First-principles data

Calculations on Sr<sub>2</sub>Ag<sub>5</sub>Sn<sub>3</sub> (Ibam, No. 72) with r2SCAN meta-GGA yield a DOS at E<sub>F</sub> of 0.36 per eV per atom.

With r2SCAN meta-GGA, we obtain for MgIr<sub>4</sub>Sn<sub>6</sub> (I-42m, No. 121) a DOS at E<sub>F</sub> of 0.18 per eV per atom.

Calculations on SmOs<sub>2</sub>B<sub>2</sub> (Fddd, No. 70) with r2SCAN meta-GGA yield a DOS at E<sub>F</sub> of 0.31 per eV per atom.

Calculations on AgTi<sub>2</sub>Se<sub>4</sub> (P2/m, No. 10) with r2SCAN meta-GGA yield a DOS at E<sub>F</sub> of 0.49 per eV per atom.

Calculations on LaMn2C2 (Fddd) with r2SCAN meta-GGA yield a DOS at E<sub>F</sub> of 0.52 per eV per atom.

With r2SCAN meta-GGA, we obtain for Hf6Fe5Ir (Cmmm) a DOS at E<sub>F</sub> of 0.34 per eV per atom.

Calculations on SiBiP (P3m1) with r2SCAN+rVV10 yield a DOS at E<sub>F</sub> of 0.15 per eV per atom.

With r2SCAN meta-GGA, we obtain for LaRhSbO (P4/nmm, No. 129) a DOS at E<sub>F</sub> of 0.52 per eV per atom.

Calculations on ScBi<sub>2</sub> (I4/mmm, No. 139) with r2SCAN+rVV10 yield a DOS at E<sub>F</sub> of 0.38 per eV per atom.

Calculations on BaAu<sub>4</sub>Bi<sub>4</sub> (P4<sub>2</sub>/nmc, No. 137) with r2SCAN+rVV10 yield a DOS at E<sub>F</sub> of 0.46 per eV per atom.

With r2SCAN meta-GGA, we obtain for Fe<sub>2</sub>GeSi (P4/mmm, No. 123) a DOS at E<sub>F</sub> of 0.11 per eV per atom.

Calculations on K<sub>2</sub>Sc<sub>2</sub>Sb<sub>2</sub>O (I4/mmm, No. 139) with r2SCAN+rVV10 yield a DOS at E<sub>F</sub> of 0.016 per eV per atom.

Calculations on monoclinic Pd3AuTe8 (C2/m) with r2SCAN+rVV10 yield a DOS at E<sub>F</sub> of 0.56 per eV per atom.

With r2SCAN meta-GGA, we obtain for BaTi4S8 (R-3m) a DOS at E<sub>F</sub> of 0.46 per eV per atom.

With r2SCAN meta-GGA, we obtain for In3Zr3TiS8 (R-3m) a DOS at E<sub>F</sub> of 0.47 per eV per atom.

Calculations on Ir6ZnGa5 (Immm) with r2SCAN meta-GGA yield a DOS at E<sub>F</sub> of 0.15 per eV per atom.